Calculated properties

Within LDA, Ge<sub>4</sub>S<sub>2</sub>SeTe (space group I-4m2) (remark: without LO-TO splitting) is found to have an ω<sub>max</sub>(Γ) of 192 1/cm.